DFT results

Formula  Symmetry  Case  Functional  Result
CoB  I4₁/amd  Ni replacing Co (NiCo), 1 of 16 replaced  DFT-r2SCAN  average DOS within approximately ±0.4 eV of the Fermi level 0.572 states/eV per atom
Au₆Sn₂Bi  C2/c  Sb replacing Bi (SbBi), 1 of 4 replaced  DFT-PBEsol  average DOS within approximately ±0.4 eV of the Fermi level 0.370 states/eV per atom
PuCoC₂  Amm2  -  DFT-PBEsol  mean atomic volume 11.7 A^3/atom
Mg₃Pd  -  (112̄0)-oriented slab, thickness ≈ 12 Å, Au substituted for the outermost Mg  DFT-HSE06  computed E_gap 0.00 eV